A surface O atom (bonded to H and Si, and to Fe of the adsorbate; level with the adsorbate-free surface's top heavy atom) beside the adsorbed product of the step O-Fe(C5H5)* + H2O → O-Fe(OH)* + CpH (earlier: FeCp2 binds at O-H and loses Cp as CpH) on α-cristobalite SiO2 (101) with silanol number αOH = 4.9 nm⁻² (single silanols) (areal coverage of 0.61 per square nanometer) was studied in r2SCAN ΔSCF on r2SCAN+rVV10 geometries (remark: its lab check passed, but had no case like this; the product may have lower forms; less sure, as electrons probably drifted into a level that the hole pulls down), where its core-level O 1s binding energy (from the vacuum level of the adsorbate-free surface, calibrated to one measured line) equals 539.40 eV, its core-level O 1s binding-energy shift (relative to the substrate's own line) equals 1.43 eV and its final-state (screening) part of the O 1s shift (relative to the substrate's own line) equals 0.32 eV.

Within HSE06 ΔSCF on r2SCAN+rVV10 geometries, a surface O atom (bonded to 3 Zr, and to Zr of the adsorbate; 0.8 Å below the adsorbate-free surface's top heavy atom) beside intact adsorbed Zr(NMe2)4 on hydroxylated monoclinic ZrO2 (-111) facet with 4.5 μ-OH groups per nm² (areal coverage of 0.75 per square nanometer) (remark: its lab check passed, but had no case like this; a bond of the surface opens) is found to have a core-level O 1s binding energy (from the vacuum level of the adsorbate-free surface, calibrated to one measured line) of 534.63 eV and a core-level O 1s binding-energy shift (relative to the substrate's own line) of 0.00 eV.

Within r2SCAN ΔSCF on r2SCAN+rVV10 geometries, an O atom (bonded to H and C, and to La of the surface; donating an H bond to O) of intact adsorbed MeOH on bare hexagonal La2O3(0001) surface (areal coverage of 0.83 per square nanometer) (remark: its lab check passed, but had no case like this; at best metastable, as a reacted form is lower; a little less sure, as it converged slowly) is found to have a core-level O 1s binding energy (from the vacuum level of the adsorbate-free surface, calibrated to one measured line) of 537.06 eV.

Within r2SCAN ΔSCF on r2SCAN+rVV10 geometries, an O atom (in C3H7AlO; bonded to C and Al, and to Hf of the surface) of the adsorbed product of the step O-H* + O-AlMe(OiPr)* → (O)2Al(OiPr)* + CH4 (earlier: AlMe2(OiPr) monomer binds at O-H and loses Me as CH4) on hydroxylated monoclinic HfO2(-111), with 2.3 terminal OH and 2.3 bridging OH per nm² (coverage 0.76 per nm²) (remark: its lab check passed, but had no case like this; the product may have lower forms) is found to have a core-level O 1s binding energy (from the vacuum level of the adsorbate-free surface, calibrated to one measured line) of 536.67 eV, a core-level O 1s binding-energy shift (relative to the substrate's own line) of 1.47 eV, an initial-state part of the O 1s shift (relative to the substrate's own line) of 0.53 eV and a final-state (screening) part of the O 1s shift (relative to the substrate's own line) of 0.94 eV.

Within PBEsol ΔSCF on r2SCAN+rVV10 geometries, a surface O atom (bonded to H and Zn; accepting an H bond from O; 0.6 Å above the adsorbate-free surface's top heavy atom) beside the adsorbed product of the step OH* + H2O2 → OOH* + H2O on hydroxylated wurtzite ZnO(0001), with 5.6 bridging OH per nm² (coverage 0.92 per nm²) (remark: the slab has an unscreened polarization field; the slab's own field lowers the top's lines by roughly 0.2 eV against the substrate's; the product may have lower forms) is found to have a core-level O 1s binding energy (from the vacuum level of the adsorbate-free surface, calibrated to one measured line) of 534.32 eV and a core-level O 1s binding-energy shift (relative to the substrate's own line) of 0.80 eV.

Within PBEsol ΔSCF on r2SCAN+rVV10 geometries, an O atom (in C6H18N3O3Ti; bonded to 2 O) of the adsorbed product of the step O-Ti(NMe2)3* + O3 → O-Ti(NMe2)2(NMeCH2-OOOH)* (earlier: Ti(NMe2)4 binds at O-H and loses NMe2 as HNMe2) on hydroxylated anatase TiO2(001) at a terminal OH coverage of 4.7 nm⁻² (areal coverage of 0.78 per square nanometer) (remark: its lab check passed, but had no case like this; the real surface's full reconstruction is left out; the product may have lower forms; less sure, as electrons probably drifted into a level that the hole pulls down) is found to have a core-level O 1s binding energy (from the vacuum level of the adsorbate-free surface, calibrated to one measured line) of 540.18 eV and a core-level O 1s binding-energy shift (relative to the substrate's own line) of 4.49 eV.

An O atom (in C4H10AlO; bonded to C and Al; accepting an H bond from O) of the adsorbed product of the step O-AlEt2* + H2O2 → O-AlEt(OEt)* + H2O (earlier: AlEt3 monomer binds at O-H and loses Et as C2H6) on hydroxylated α-Al2O3(0001) surface with 15.3 bridging OH groups per nm² (areal coverage of 0.73 per square nanometer) was studied in HSE06 ΔSCF on r2SCAN+rVV10 geometries (remark: its lab check passed, but had no case like this; the product may have lower forms), where its core-level O 1s binding energy (from the vacuum level of the adsorbate-free surface, calibrated to one measured line) equals 535.16 eV and its core-level O 1s binding-energy shift (relative to the substrate's own line) equals 1.01 eV.

Within r2SCAN ΔSCF on r2SCAN+rVV10 geometries, an O atom (bonded to C, and to Co of the surface; one of 3 alike) of intact adsorbed W(CO)6 on clean (0001) surface of cobalt (areal coverage of 1.19 per square nanometer) (remark: its lab check passed, but had no case like this; at best metastable, as a reacted form is lower) is found to have a core-level O 1s binding energy (from the Fermi level, calibrated to one measured line) of 531.28 eV.

Within HSE06 ΔSCF on r2SCAN+rVV10 geometries, a surface O atom (bonded to 2 Ta; 1.9 Å below the adsorbate-free surface's top heavy atom) beside the adsorbed product of the step O-Ti(NMe2)3* + H2O → O-Ti(NMe2)2(OH)* + HNMe2 (earlier: Ti(NMe2)4 binds at O-H and loses NMe2 as HNMe2) on amorphous Ta2O5 with 4.7 OH per nm² (coverage 0.79 per nm²) (remark: its lab check passed, but had no case like this; one small patch, and a learned potential made the glass; the surface is metastable, as it has a lower form; the product may have lower forms) is found to have a core-level O 1s binding energy (from the vacuum level of the adsorbate-free surface, calibrated to one measured line) of 534.99 eV and a core-level O 1s binding-energy shift (relative to the substrate's own line) of -0.33 eV.

An O atom (in C5H7O2; bonded to C, and to Y of the surface) of reacted acetylacetone (enol) (split into C5H7O2 (on Y) and H (on O)) on fluorinated (111) surface of cubic bixbyite Y2O3 with 3.1 bridging F atoms per nm² (areal coverage of 0.52 per square nanometer) was studied in r2SCAN ΔSCF on r2SCAN+rVV10 geometries (remark: its lab check passed, but had no case like this; other products may be lower), where its core-level O 1s binding energy (from the vacuum level of the adsorbate-free surface, calibrated to one measured line) equals 536.26 eV, its core-level O 1s binding-energy shift (relative to the substrate's own line) equals 2.28 eV, its initial-state part of the O 1s shift (relative to the substrate's own line) equals 1.47 eV and its final-state (screening) part of the O 1s shift (relative to the substrate's own line) equals 0.81 eV.

Within r2SCAN ΔSCF on r2SCAN+rVV10 geometries, an O atom (in C5H7CuO2; bonded to C and Cu; one of 2 alike) of the adsorbed product of the step Cu(acac)2 → Cu(acac)* + acac* on clean (111) surface of iridium (areal coverage of 0.98 per square nanometer) (remark: its lab check passed, but had no case like this; the product may have lower forms) is found to have a core-level O 1s binding energy (from the Fermi level, calibrated to one measured line) of 530.98 eV.

Within r2SCAN ΔSCF on r2SCAN+rVV10 geometries, an O atom (bonded to H and Si, and to Ru of the surface; donating an H bond to O) of intact adsorbed SiMe3(OH) on Ru(0001) surface with a 1/4 ML p(2×2) oxygen adlayer in hcp hollow sites (areal coverage of 0.99 per square nanometer) (remark: its lab check passed, but had no case like this) is found to have a core-level O 1s binding energy (from the Fermi level, calibrated to one measured line) of 532.36 eV.